Simulation summary

We ran DFT-PBEsol on the 8-formula-unit perovskite SrTiO3 cell containing 1 Ga and 1 Nb in place of Ti atoms (most favorable arrangement found, cell and ions relaxed, space group P1, pseudo-cubic axes with a ≤ b ≤ c, monodomain fixed-strain response at 0 K) (remark: the same calculation in r2SCAN+rVV10 missed its lab check; a very soft mode makes the permittivity uncertain along one axis; functionals disagree over twofold along one direction; the cell is polar, so this may be a frozen ferroelectric's response; omits the quantum motion that keeps real SrTiO3 non-polar) and found that its static relative permittivity εr (lowest principal value) is 111, its second-largest principal static dielectric constant is 128 and its maximum principal static relative permittivity is 352.